alpha-quartz SiO2 [P3221], C on O's site next to interstitial K, charge -1, atom: C with 3 Si at 1.75 to 1.76 Å, part of the defect by PBEsol ΔSCF on r2SCAN geometries (remark: such values missed their lab check) -> C 1s XPS chemical shift vs. C on the Si site (q = 0) -10.83 eV
hydroxylated α-Al$_2$O$_3$(0001) termination with 15.3 μ-OH/nm², C atom (bonded to 3 H and O; one of 3 alike) of intact adsorbed Al(OMe)3, coverage 0.73 per nm² by PBEsol ΔSCF on r2SCAN+rVV10 geometries (remark: not checked against measurements) -> core-level C 1s binding-energy shift (relative to C bonded to 3 H and O in gaseous Al(OMe)3) -1.19 eV
clean Si(100)-p(2×2) with buckled dimers, C atom (in C5H5Mg; bonded to H, 2 C and Mg; one of 5 alike) of the adsorbed product of the step MgCp2 → Mg(C5H5)* + C5H5*, coverage 0.85 per nm² by HSE06 ΔSCF on r2SCAN+rVV10 geometries (remark: not checked against measurements; the product may have lower forms) -> C 1s XPS chemical shift vs. C bonded to H, 2 C and Mg in gaseous Cp2Mg -0.88 eV
pristine aluminum (111) substrate, C atom (in C2H5; bonded to 3 H and C) of reacted GaEt3 (split into C4H10Ga (on Al) and C2H5 (on Al)), coverage 0.91 per nm² by r2SCAN ΔSCF on r2SCAN+rVV10 geometries (remark: not checked against measurements; other products may be lower) -> C 1s core-level shift vs. C bonded to 3 H and C in gaseous TEGa (adsorbate-free surface work function added) -1.84 eV, initial-state part of the C 1s shift (relative to C bonded to 3 H and C in gaseous GaEt3, after adding the adsorbate-free surface's work function) 0.19 eV, final-state (screening) part of the C 1s shift (relative to C bonded to 3 H and C in gaseous GaEt3, after adding the adsorbate-free surface's work function) -2.03 eV
carbon (C) [Fd$\bar{3}$m], (As$_{\mathrm{C}}$–Mg$_{\mathrm{C}}$) defect complex, charge -1, atom: C with 3 C at 1.47 to 1.52 Å and 1 Mg at 1.82 Å, 1.8 Å from the defect by HSE06 ΔSCF on r2SCAN geometries (remark: such values missed their lab check; one k-point can split like atoms by about 0.3 eV) -> change in carbon 1s binding energy from its perfect-crystal value -3.87 eV
nitrided SiO2 on the polar faces of 4H-SiC, C atom (bonded to 1 H at 1.09 Å and 3 Si at 1.87 to 1.88 Å; bonded to the added H; 3.4 Å into the 4H-SiC from the interface at the C face (000-1) of 4H-SiC) at interstitial H (charge +1; 2.3 Å into the 4H-SiC from the interface at the C face (000-1) of 4H-SiC) in a stack by PBEsol ΔSCF on HSE06 geometries (remark: atoms' shifts narrowly missed their lab check; one small model of the interface) -> defect-induced shift in the C 1s binding energy of the same atom 0.32 eV, contribution of initial-state effects to the carbon 1s XPS shift compared with the same atom without the defect 0.13 eV, final-state relaxation contribution to the C 1s BE shift vs. the same atom with no defect 0.19 eV
OH-terminated m-HfO$_2$($\bar{1}$11) (terminal OH: 2.3 nm⁻², bridging OH: 2.3 nm⁻²), C atom (in C2H6GaO; bonded to 3 H and C) of the adsorbed product of the step O-GaEt2* + H2O → O-GaEt(OH)* + C2H6 (earlier: GaEt3 binds at O-H and loses Et as C2H6), coverage 0.76 per nm² by r2SCAN ΔSCF on r2SCAN+rVV10 geometries (remark: not checked against measurements; the product may have lower forms) -> C 1s core-level shift with respect to C bound to 3 H and one C in gas-phase triethylgallium -0.17 eV, initial-state part of the C 1s shift (relative to C bonded to 3 H and C in gaseous GaEt3) 0.61 eV, final-state contribution to the C 1s core-level binding-energy shift relative to C bonded to 3 H and C in gas-phase GaEt3 -0.78 eV
(10$\bar{1}$0) surface of β-Si$_3$N$_4$ with NH$_2$ and NH coverages of 4.5 and 4.5 nm⁻², C atom (in C6H18HfN3; bonded to 3 H and N; one of 6 alike) of the adsorbed product of the step N-H* + Hf(NMe2)4 → N-Hf(NMe2)3* + HNMe2, coverage 0.76 per nm² by PBEsol ΔSCF on r2SCAN+rVV10 geometries (remark: not checked against measurements; the product may have lower forms) -> core-level shift of C 1s, referenced to C bonded to 3 H and N in isolated Hf(NMe2)4, mean of 8 such atoms -1.47 eV
pristine tungsten (110) substrate, C atom (bonded to H, 2 C and Ru; one of 4 alike) of intact adsorbed RuCp2, coverage 0.88 per nm² by PBEsol ΔSCF on r2SCAN+rVV10 geometries (remark: not checked against measurements; partly dissociated, with a bond stretched by over 18%) -> work-function-corrected C 1s BE shift (adsorbate-free surface Φ added) relative to C bonded to H, 2 C and Ru in gas-phase Ru(C5H5)2 -0.74 eV
pristine copper (111) substrate, C atom (in C2H5; bonded to 2 H and C, and to 3 Cu of the surface) of the adsorbed product of the step ZnEt* → Zn* + Et* (earlier: ZnEt2 dissociates at its bond to Et), coverage 1.14 per nm² by r2SCAN ΔSCF on r2SCAN+rVV10 geometries (remark: not checked against measurements; the product may have lower forms) -> C 1s CLS (reference: C bonded to 3 H and C in gas-phase Et2Zn, work function φ of the adsorbate-free surface added) -1.83 eV, initial-state part of the C 1s shift (relative to C bonded to 3 H and C in gaseous ZnEt2, after adding the adsorbate-free surface's work function) 1.85 eV, final-state (screening) part of the C 1s shift (relative to C bonded to 3 H and C in gaseous ZnEt2, after adding the adsorbate-free surface's work function) -3.68 eV
bare Ir(111), C atom (bonded to O and 3 C) of intact adsorbed tBuOH, coverage 0.98 per nm² by RPBE ΔSCF on r2SCAN+rVV10 geometries (remark: not checked against measurements) -> core-level C 1s binding-energy shift (relative to C bonded to O and 3 C in gaseous tBuOH, after adding the adsorbate-free surface's work function) -0.35 eV
pristine titanium (0001) substrate, C atom (in C3H7Si; bonded to 3 H and Si) of reacted SiMe3Cl (split into C3H7Si (on Ti), 2 × H (on Ti) and Cl (on Ti)), coverage 0.84 per nm² by r2SCAN ΔSCF on r2SCAN+rVV10 geometries (remark: not checked against measurements; other products may be lower) -> C 1s core-level shift relative to C bonded to 3 H and Si in gas-phase SiMe3Cl (adsorbate-free surface's work function added) -1.16 eV, initial-state part of the C 1s shift (relative to C bonded to 3 H and Si in gaseous SiMe3Cl, after adding the adsorbate-free surface's work function) 0.96 eV, final-state (screening) part of the C 1s shift (relative to C bonded to 3 H and Si in gaseous SiMe3Cl, after adding the adsorbate-free surface's work function) -2.12 eV
pristine molybdenum (110) substrate, C atom (in C14H20HfO; bonded to H, 2 C and Hf, and to Mo of the surface) of reacted Hf(MeCp)2Me(OMe) (rearranged), coverage 0.65 per nm² by RPBE ΔSCF on r2SCAN+rVV10 geometries (remark: not checked against measurements; other products may be lower) -> core-level C 1s binding-energy shift (relative to C bonded to H, 2 C and Hf in gaseous Hf(MeCp)2Me(OMe), a mean over 4 such atoms, after adding the adsorbate-free surface's work function) -0.77 eV
pristine ruthenium (0001) substrate, C atom (bonded to 4 C; C-C 1.52 to 1.55 Å) of intact adsorbed 2,2,6,6-tetramethyl-3,5-heptanedione (enol), coverage 0.63 per nm² by RPBE ΔSCF on r2SCAN+rVV10 geometries (remark: not checked against measurements) -> core-level C 1s binding-energy shift (relative to C bonded to 4 C in gaseous Hthd, 1.53, 1.53, 1.54 and 1.54 Å from its heavy neighbours, after adding the adsorbate-free surface's work function) -0.88 eV
a-InGaZnO$_4$ with OH coverage of 6.9 nm⁻², C atom (in C8H19N2OW; bonded to N and 3 C; one of 2 alike) of the adsorbed product of the step O-W(NtBu)2(NMe2)* + H2O → O-W(NtBu)2(OH)* + HNMe2 (earlier: W(NtBu)2(NMe2)2 binds at O-H and loses NMe2 as HNMe2), coverage 0.86 per nm² by HSE06 ΔSCF on r2SCAN+rVV10 geometries (remark: not checked against measurements; one small patch, and a learned potential made the glass; the surface is metastable, as it has a lower form; the product may have lower forms) -> core-level C 1s binding-energy shift (relative to C bonded to N and 3 C in gaseous W(NtBu)2(NMe2)2) -0.22 eV
bare RuAl (110) substrate, C atom (bonded to H, 2 C and Ru; one of 3 alike) of intact adsorbed (2,4-dimethylpentadienyl)(ethylcyclopentadienyl)ruthenium, coverage 1.00 per nm² by r2SCAN ΔSCF on r2SCAN+rVV10 geometries (remark: not checked against measurements; partly dissociated, with a bond stretched by over 18%) -> core-level C 1s binding-energy shift (relative to C bonded to H, 2 C and Ru in gaseous Ru(EtCp)(dmpd), a mean over 3 such atoms, after adding the adsorbate-free surface's work function) -0.46 eV, initial-state part of the C 1s shift (relative to C bonded to H, 2 C and Ru in gaseous Ru(EtCp)(dmpd), a mean over 3 such atoms, after adding the adsorbate-free surface's work function) 1.88 eV, final-state (screening) part of the C 1s shift (relative to C bonded to H, 2 C and Ru in gaseous Ru(EtCp)(dmpd), a mean over 3 such atoms, after adding the adsorbate-free surface's work function) -2.34 eV
clean (010) face of orthorhombic NiSi (Pnma, shortest axis b), C atom (bonded to 3 H and C; 3.8 Å above the adsorbate-free surface's top heavy atom; one of 2 alike) of intact adsorbed SiH2(NEt2)2, coverage 0.44 per nm² by r2SCAN ΔSCF on r2SCAN+rVV10 geometries (remark: not checked against measurements; the thin slab distorts; the surface is metastable, as it has a lower form) -> core-level C 1s binding-energy shift (relative to C bonded to 3 H and C in gaseous SiH2(NEt2)2, after adding the adsorbate-free surface's work function) -0.64 eV, initial-state part of the C 1s shift (relative to C bonded to 3 H and C in gaseous SiH2(NEt2)2, after adding the adsorbate-free surface's work function) 0.87 eV, final-state (screening) part of the C 1s shift (relative to C bonded to 3 H and C in gaseous SiH2(NEt2)2, after adding the adsorbate-free surface's work function) -1.51 eV
clean Ge(100)-p(2×2) with buckled dimers, C atom (bonded to H, N and 2 C; one of 2 alike) of intact adsorbed SiH3(NiPr2), coverage 0.78 per nm² by r2SCAN ΔSCF on r2SCAN+rVV10 geometries (remark: not checked against measurements) -> core-level C 1s binding-energy shift (relative to C bonded to H, N and 2 C in gaseous SiH3(NiPr2)) -0.34 eV, initial-state part of the C 1s shift (relative to C bonded to H, N and 2 C in gaseous SiH3(NiPr2)) 0.99 eV, final-state (screening) part of the C 1s shift (relative to C bonded to H, N and 2 C in gaseous SiH3(NiPr2)) -1.33 eV
p(2×2)-O/Pt(111) (0.25 ML, fcc hollow), C atom (in C5H4N; bonded to H and 2 C; 3.1 Å above the adsorbate-free surface's top heavy atom; one of 2 alike) of reacted pyridine (split into C5H4N (on O and Pt) and H (on Pt)), coverage 0.94 per nm² by RPBE ΔSCF on r2SCAN+rVV10 geometries (remark: not checked against measurements; other products may be lower) -> core-level C 1s binding-energy shift (relative to C bonded to H and 2 C in gaseous pyridine, the lower in binding energy of 2 such, after adding the adsorbate-free surface's work function) -1.19 eV
bare GaN (10$\bar{1}$0) substrate, C atom (bonded to 3 H and In; C-In 2.17 Å) of intact adsorbed InMe3, coverage 1.01 per nm² by PBEsol ΔSCF on r2SCAN+rVV10 geometries (remark: not checked against measurements; at best metastable, as a reacted form is lower) -> C 1s core-level shift (CLS) referenced to C with 3 H and one In as bonded neighbors in the free TMIn molecule -1.11 eV
bare InAs(110), C atom (in C2H5; bonded to 2 H and C, and to In of the surface) of the adsorbed product of the step ZnEt2 → ZnEt* + Et*, coverage 0.64 per nm² by r2SCAN ΔSCF on r2SCAN+rVV10 geometries (remark: not checked against measurements; the product may have lower forms) -> C 1s CLS referenced to C bonded to 3 H and C in the free ZnEt2 molecule -2.40 eV, initial-state part of the C 1s shift (relative to C bonded to 3 H and C in gaseous ZnEt2) 0.38 eV, ΔE$_{FS}$(C 1s) relative to C bonded to 3 H and C in gaseous ZnEt2 -2.78 eV
hydroxylated wurtzite ZnO(0001) surface with 5.6 OH per nm² in bridge sites, C atom (in C3H7O; bonded to 3 H and C; one of 2 alike) of reacted iPrOH (split into C3H7O (on Zn) and H (on O)), coverage 0.92 per nm² by r2SCAN ΔSCF on r2SCAN+rVV10 geometries (remark: not checked against measurements; the slab has an unscreened polarization field; other products may be lower) -> C 1s CLS referenced to C bonded to 3 H and C in the free iPrOH molecule, mean of 2 such atoms -2.47 eV, initial-state part of the C 1s shift (relative to C bonded to 3 H and C in gaseous iPrOH, a mean over 2 such atoms) -0.98 eV, final-state (screening) part of the C 1s shift (relative to C bonded to 3 H and C in gaseous iPrOH, a mean over 2 such atoms) -1.49 eV
clean anatase TiO$_2$(101) surface, C atom (bonded to 3 H and C; one of 2 alike) of intact adsorbed iPrOH, coverage 0.86 per nm² by HSE06 ΔSCF on r2SCAN+rVV10 geometries (remark: not checked against measurements) -> C 1s CLS referenced to C bonded to 3 H and C in the free iPrOH molecule, mean of 2 such atoms -0.30 eV
bare (010) face of beta-Ga$_2$O$_3$, C atom (in C6H16NSi; bonded to H, N and 2 C; C-N 1.51 Å, C-C 1.52 to 1.53 Å) of reacted SiH3(NiPr2) (split into C6H16NSi (on Ga and O) and H (on Ga)), coverage 0.73 per nm² by PBEsol ΔSCF on r2SCAN+rVV10 geometries (remark: not checked against measurements; the surface is metastable, as it has a lower form; other products may be lower) -> core-level C 1s binding-energy shift (relative to C bonded to H, N and 2 C in gaseous SiH3(NiPr2)) -0.06 eV
gaseous 2,2,2-trifluoroethanol (CF3CH2OH), C atom (bonded to 2 H, O and C), isolated molecule by all-electron r2SCAN ΔSCF on r2SCAN+rVV10 geometries -> ΔBE(C 1s) vs. gas-phase CH$_4$ (reference C bonded to 4 H) 2.67 eV